Simulation summary

- Sr3AlSb3 (Cmce): LDA bulk modulus 40 GPa [lab value: bulk modulus = 34.2 GPa (speed of sound)]
- MgCoNi (Amm2): r2SCAN bulk modulus 127 GPa
- CaFe3Ti4O12 (Im-3): r²SCAN+U bulk modulus 217 GPa
- CoNiSi4 (P4/mmm): LDA bulk modulus 192 GPa
- Cu2HgSnTe3Se (Cm): r2SCAN bulk modulus 51 GPa
- W2CuAl5 (P4/mmm): PBEsol bulk modulus 165 GPa
- Mg3In (P63/mmc): r²SCAN+rVV10 bulk modulus 45 GPa
- NdBiO2Cl2 (P4mm): r²SCAN+rVV10 bulk modulus 82 GPa